AlBN₂ in P6̄m2, hexagonal
functional: HSE06
calculated minimum direct band gap: 3.669 eV

dichromium tritelluride in R3̄, rhombohedral, (112̄0) in-plane biaxial strain of -1%
functional: PBEsol
density of electronic states g(E) within roughly 0.2 eV on either side of the Fermi level: 0.373 states/eV per atom
near-E_F spin polarization: 61.41 %
largest local magnetic moment (spin contribution): 2.966 μ_B
energy relative to the unstrained structure: 1.444 meV per atom
mean in-plane stress σ_∥ (positive = tensile): -0.930 GPa
expt.: unstrained Cr2Te3 (P-31c): ordered moment = 2.1 μB (for Cr, neutron diffraction)

α-zirconium monosilicide
functional: WC
calculated band-gap energy: 0.00 eV
expt.: band gap = 0 eV (B27, metallic, no gap)

GeZnO₂ in P2₁/m, monoclinic
functional: rVV10
electron band mass: 0.58 m₀

Al₂GaAs₃ in I4̄m2, tetragonal
functional: PBEsol
mean atomic volume: 22.9 Å³ per atom

WRuIr2 in Pmm2, +2% uniaxial strain along [001]
functional: PBEsol
density of electronic states g(E) within roughly 0.2 eV on either side of the Fermi level: 0.568 states/eV per atom
mean Fermi velocity ⟨v_F⟩: 5.115 10⁵ m/s
energy relative to the unstrained structure: 8.866 meV per atom
longitudinal stress in uniaxial tension (+) or compression (−): 10.36 GPa

RhHfGe in P6̄2m, hexagonal, (0001) in-plane biaxial strain of +2%
functional: r2SCAN
strain component in the direction normal to (0001): -2.482 %

InGa3Te4 in P3m1
functional: r2SCAN+D3(BJ)
electron band mass: 0.33 m₀